Calculated properties

At the r2SCAN+rVV10 level, a 5-layer WS2 slab with the stacking sequence AbA-BaB-AbA-BaB-AbA (stacking sequence read from the bottom up, capital letters denote anions) shows a lattice constant (fixed at the lone layer's) of 3.173 Å.
According to DFT-LDA, a 4-layer stack of MoS2 in AbA BcB AbA BaB stacking (sites lettered from the bottom, anions in capitals) (remark: not checked against measurements) has a lattice constant (fixed at the lone layer's) of 3.120 Å, an electrostatic potential step (vacuum above minus below) of -1.0 mV and an out-of-plane 2D polarization (positive upward) of -0.009 pC/m.
At the optB86b-vdW level, a 3-layer stack of WSe2 in AbA BaB AbA stacking (sites lettered from the bottom, anions in capitals) (remark: not checked against measurements) shows a lattice constant (fixed at the lone layer's) of 3.297 Å, an interlayer binding energy (per interface) of 25.35 meV/Å², an electrostatic potential step (vacuum above minus below) of 0.0 mV and an out-of-plane 2D polarization (positive upward) of 0.000 pC/m.
According to r2SCAN+rVV10, a parallel bilayer of InSe sliding from AbbA BccB to AbbA CaaC stacking (sites lettered from the bottom, anions in capitals) has a lattice constant (fixed at the lone layer's) of 4.005 Å.
According to rev-vdW-DF2, a 5-layer stack of BN in Ab Bc Ca Bc Ab stacking (sites lettered from the bottom, anions in capitals) (remark: not checked against measurements) has a lattice constant (fixed at the lone layer's) of 2.509 Å, an interlayer binding energy (per interface) of 21.30 meV/Å², an electrostatic potential step (vacuum above minus below) of 0.0 mV and an out-of-plane 2D polarization (positive upward) of 0.000 pC/m.
According to rev-vdW-DF2, a bilayer of α-In2Se3 (fourfold side up) on α-In2Se3 (fourfold side down) sliding from AbBcA BaCcB to AbBcA CbAaC stacking (at -2% biaxial strain, sites lettered from the bottom, anions in capitals) (remark: not checked against measurements; a layer's own planes slip at some shifts, so it may keep its form only by symmetry) has a lattice constant (fixed at the lone layer's with this strain) of 3.976 Å, a change in the electrostatic potential step (vacuum above minus below) of -55.1 mV and a switchable 2D polarization (half the magnitude of the change in the vertical dipole per area) of 0.244 pC/m.